DFT results

With HSE06, we obtain for AlSi3C3N (R3m) a calculated band gap of 2.78 eV.
With r2SCAN, we obtain for TcFe2B (Cmcm) a largest atomic moment of 2.40 μB, a magnetisation of 0.00 T, a size of the spin polarisation at Fermi level of 0.00 % and a lead of parallel spins over the best other order of -74 meV per magnetic atom.
With r2SCAN, we obtain for Pd2CuZn3 (P4/mmm) (without spin polarization) an energy of formation of -0.42 eV per atom.
With r2SCAN, we obtain for GeWO4 (Pnna) a net moment of 0.00 μB per atom.
Calculations on CoTe (C2/m) with r2SCAN yield an energy of formation of -0.01 eV per atom. Experimentally, CoTe (P63/mmc) has a formation enthalpy of -38 kJ/mol (298 K).
Calculations on a (211)-oriented W2MnB2 surface (P4/mbm) with r2SCAN yield a surface energy of 3.24 J/m².
Calculations on a (210)-oriented Sc4Pt4BiSb3 surface (P-43m) with r2SCAN yield a surface energy of 1.40 J/m².
With r2SCAN+U, we obtain for SrNiHf2O6 (P2_1) a largest atomic moment of 1.69 μB, a magnetisation of 0.00 T and a lead of parallel spins over the best other order of -1 meV per magnetic atom.
With r2SCAN+rVV10, we obtain for Ti2RuO7 (P21/c) (remark: the magnetic order is undecided) a largest atomic moment of 0.20 μB, a magnetisation of 0.00 T, a size of the spin polarisation at Fermi level of 0.00 % and a lead of parallel spins over the best other order of 0.0 meV per magnetic atom.
With PBEsol, we obtain for ScWRu2 (Fm-3m) an energy of formation of -0.23 eV per atom.
With r2SCAN, we obtain for ScRh2As2 (I4/mmm) an energy above competing phases of 236 meV/atom.
With PBEsol+DMFT at 600 K with a fixed double counting, paramagnetic, we obtain for LaYFe2Rh2GeSi3 (P4mm) (double counting: fixed, bands: pbesol, kelvin: 600) a paramagnet's gap by DMFT of 0.0 eV, a mass enhancement by DMFT of 2.00, an electronic heat capacity coefficient γ by DMFT, per formula unit of 32.9 mJ/(mol K²), a paramagnet's largest lasting local moment along one axis by DMFT of 1.10 μB and a largest instantaneous local moment along one axis by DMFT of 2.04 μB.
Calculations on the (001) surface of MgNi2Pd5 (P4/mmm) with r2SCAN yield a surface energy of 1.52 J/m².
With r2SCAN, we obtain for Fe3Co2Be (P4/mmm) an energy of formation of -0.13 eV per atom.
Calculations on Sb2SiS6 (C2) with r2SCAN+rVV10 yield a volume of 26.5 Å³ per atom.
With r2SCAN+rVV10, we obtain for RbN (C2/m) a calculated band gap of 0.00 eV.